Computed values

FeOCl-type titanium nitride bromide by rev-vdW-DF2 => density 4.28 g/cm3, energy relative to competing phases -28 meV atom⁻¹
NaNbMoO₆ (sodium niobium molybdenum oxide) (R3) by r²SCAN => density 4.44 g/cm3, energy relative to competing phases 51 meV atom⁻¹, cohesive energy 5.78 eV per atom